| Crystal | Case | Method | Remark | Initial-state In 1s core-level binding energy shift relative to the In average in the defect-free film [eV] | Defect-induced initial-state shift in the In 1s binding energy of the same atom [eV] |
|---|---|---|---|---|---|
| amorphous InGaZnO4 | In atom (bonded to 6 O; 3.00 Å from the defect) at interstitial H (charge +1; as a hydroxyl; nearest metals In at 2.5 Å, Ga at 2.5 Å, Zn at 2.5 Å, In at 2.5 Å and In at 3.0 Å) | DFT (r2SCAN) | not checked against measurements; a learned potential made the glass; without the cell's charged background, about 0.2 eV higher per unit of positive charge; with the core hole its sign may differ | 0.23 | 0.26 |